First-principles data

Crystal & Space group & Case & Method & Remark & Result \\
\hline
isolated system of one neutral iron atom and one neutral tantalum atom & - & lowest electronic state found, spin-unrestricted & scalar-relativistic r²SCAN & - & N↑ − N↓ at 0.3 Å separation 5; N↑ − N↓ at 0.35 Å separation 5; N↑ − N↓ at 0.4 Å separation 5; N↑ − N↓ at 0.45 Å separation 3; N↑ − N↓ at 0.5 Å separation 3; N↑ − N↓ at 0.6 Å separation 3 \\
wurtzite aluminium nitride & - & O replacing N neighboring Zn replacing Al, in its lowest form at each charge & HSE06 hybrid DFT & not checked against measurements & ε(+/0) − E$_v$ 0.22 eV; pressure derivative of the (+1/0) level position above the valence-band maximum -1 meV/GPa; pressure coefficient of E$_C$ − ε(+1/0) 44 meV/GPa \\
ordered Sc$_{0.125}$Al$_{0.875}$N & Cm & Mo replacing Sc, an ordered alloy & DD-RSH-CAM & - & upper limit of the stable charge-state range 3 e \\
Σ49 (9-14)[11-2] symmetric tilt grain boundary in bcc Nb & - & - & r2SCAN meta-GGA & a lower structure may exist; may depend on the cell's size & largest interstitial void radius, measured to the nearest nucleus 2.22 Å \\
wurtzite ZnO & P63mc & N on O's site next to N on O's site, charge +2, C1 symmetry, atom: the other of the defect's two N, with 1 N and 2 Zn as neighbours & r2SCAN meta-GGA & the structure may be metastable in r2SCAN; the structure changed as it relaxed & ω$_E$ (stiffest axis, all other atoms clamped) 1600 cm^-1; single-atom vibrational frequency along the axis of intermediate stiffness with all other atoms frozen 228 cm^-1; single-atom vibrational frequency in the softest direction with all other atoms frozen 144 cm^-1 \\
Ir(111), with a quarter layer of O in fcc hollows (2×2), after adsorbing 7.9 Cl per nm² & - & reaction 1/2 Cl2(g) → Cl(surface), 1.02 nm² cell & r²SCAN+rVV10 & this method missed its lab check & avg. reaction energy, zero to current coverage -1.41 eV; avg. reaction energy, initial coverage 3.9 nm⁻², final coverage as stated -1.08 eV \\
hydrogenated amorphous silicon carbonitride (SiCN:H) with 39% H (modelled as Si36N22C28H54) & - & reaction Si-C + H2O → Si-OH + H-C of one molecule with one Si-C bond, at one 1.9 Å bond picked as typical, with the attacked Si bonded to 1 N and 3 C, and the leaving C to 1 H and 3 Si at angles of 104°, 110° and 121° to the bond & rev-vdW-DF2 on r²SCAN+rVV10 geometries & barely checked against measurements; the glass is a bond-switching model; probably about 0.2 eV too low, to judge by coupled cluster on molecules & E$_{TS}$ (vs. free gas + empty glass) 2.10 eV; barrier height from the molecule's lowest-energy configuration adjacent to the bond 2.02 eV \\
1,3-dimethylimidazol-2-ylidene adsorbed on TiN(111), with a full layer of O in the places of the next N, and H on one O in three & - & coverage 1.08 per nm², reacted: C5H9N2 (with H from the surface, unbound) & rev-vdW-DF2 & not checked against measurements; an idealized termination; other products may be lower & E$_{ads}$ for reactive adsorption from the gas phase (negative if exothermic) -1.81 eV \\
the gas-phase dissociative ionization e⁻ + Nb(NtBu)Cl2 → Nb(NtBu)Cl + Cl⁺ + 2 e⁻ & - & - & ωB97M-V//ωB97X-D3(BJ) & not checked against measurements & 0 K thermochemical limit for the reaction 17.95 eV \\
gas-phase dissociative ionization e⁻ + CoCl2(py) → CoCl(py)⁺ + Cl + 2 e⁻ & - & py: pyridine & PBE0-D3(BJ)//ωB97X-D3(BJ) & not checked against measurements & 0 K thermochemical limit for the reaction 10.57 eV \\
second intermediate in the aqueous cleavage of the Si-O bond of SiF3-OB(OH)3⁻ (a cluster model of borosilicate glass) by water & - & 3 further explicit waters, in pure water, associative path; at this point: adduct & B3LYP-D4/C-PCM & - & length of the Si–O bond to the leaving group 1.646 Å \\
Ru(EtCp)(dmpd) adsorbed on Ru(0001) precovered with 10.1 H per nm² & - & 1.59 nm² cell, dmpd: 2,4-dimethylpentadienyl & RPBE//rev-vdW-DF2 & the same calculation in rev-vdW-DF2 missed its lab check on clean surfaces; the search may have missed a lower arrangement of the layer & adsorption energy ΔE$_{ads}$ (exothermic negative) 0.53 eV; adsorption energy relative to that on the clean surface (positive = destabilized) -0.10 eV \\
gas-phase dissociative ionization e⁻ + IrCp(NCMe) → IrCp⁺ + MeCN + 2 e⁻ & - & NCMe: acetonitrile & ωB97M-V//ωB97X-D3(BJ) & not checked against measurements & 0 K thermochemical limit for the reaction 8.08 eV \\
CaSi2 & R-3m & randomly placed Si vacancies, 6.1 per 100 lattice sites, or 9% of the Si sites & DFT (PBEsol) & - & crystallographic density D$_x$ 2.42 g/cm^3; (V − V$_{perfect}$)/V$_{perfect}$ at equal number of lattice sites (uncertainty ≥ 0.5 pp) -2.2 % \\
gas-phase dissociative ionization e⁻ + SiH2(thf) → SiH(thf) + H⁺ + 2 e⁻ & - & thf: tetrahydrofuran & ωB97M-V//ωB97X-D3(BJ) & not checked against measurements & 0 K thermochemical limit for the reaction 16.81 eV \\
gaseous SiF4(NHMe2) & - & name: (dimethylamine)tetrafluorosilicon & ωB97M-V//ωB97X-D3(BJ) & not checked against measurements & vertical ionization energy 11.67 eV; adiabatic IE to a weakly bound cationic complex of fragments 8.53 eV \\
(10$\bar{1}$4) twin boundary in TaN with the WC structure & - & - & r2SCAN meta-GGA & not checked against measurements; a lower structure may exist & grain boundary energy per unit area 2.403 J m⁻²; grain-boundary free volume per unit area 0.26 Å \\
dititanium nitride & P4$_2$/mnm & Al diffusion by exchange with a vacancy, on Ti's site, paired with a vacancy of Ti & optB86b-vdW on r²SCAN geometries & not checked against measurements & impurity–vacancy binding energy (positive if attractive) 0.29 eV \\
ZrOsSi & Pnma & r2SCAN structure, axes b < a < c & DFT (PBEsol) & it has a gap, or nearly one, in some functional, so may be no metal & average Fermi velocity 2.40 ×10⁵ m/s \\
cubic boron monoarsenide & - & O replacing As & HSE06 hybrid DFT & this method missed its lab check on levels & full width at half maximum of the emission band at 300 K for hole capture at charge -1 0.26 eV \\
gaseous TiF3Cl⁺ & - & doublet, cation of: chlorotrifluorotitanium & ωB97X-D3(BJ) & - & Ti–F distance (center to ligand) 1.701 Å; Ti–Cl distance 2.485 Å; smallest Cl–Ti–F valence angle 99 degrees; largest chlorine–titanium–fluorine bond angle 107 degrees; minimum F-Ti-F angle 114 degrees; largest fluorine–titanium–fluorine bond angle 115 degrees \\
reaction of adsorbed SiCl with adsorbed H to form adsorbed HCl and adsorbed Si on Ni-terminated δ-Ni$_2$Si(100) (unit cell with b < a < c) & - & - & rev-vdW-DF2 & - & d(Si–Cl) at the transition state for the bond being cleaved 2.65 Å; d(Cl–H) at the transition state for the incipient bond 1.52 Å; rigid-slab imaginary frequency at the first-order saddle point, given as a positive number 447 cm^-1; q$_{Bader}$(ads) at the TS 0.30 e; zero-point energy correction to the forward activation energy -0.09 eV \\
isolated system of one neutral helium atom and one neutral vanadium atom & - & lowest electronic state found, head-on collision, by centre-of-mass energy & scalar-relativistic LDA & not checked against measurements & minimum approach distance at an energy of 1 eV 1.421 Å; minimum approach distance at an energy of 3 eV 1.252 Å; minimum approach distance at an energy of 10 eV 1.032 Å; minimum approach distance at an energy of 30 eV 0.796 Å; minimum approach distance at an energy of 100 eV 0.542 Å; minimum approach distance at an energy of 300 eV 0.3653 Å \\
gas-phase reaction Cu(MeCp) → Cu + MeCp & - & - & a collision-limit estimate on ωB97M(2)//PBE0-D3(BJ) & not checked against measurements & log10 of an upper bound on the high-pressure rate constant in s⁻¹ at 200 °C -9.3; log10 of an upper bound on the high-pressure rate constant in s⁻¹ at 300 °C -4.8; log10 of an upper bound on the high-pressure rate constant in s⁻¹ at 400 °C -1.6 \\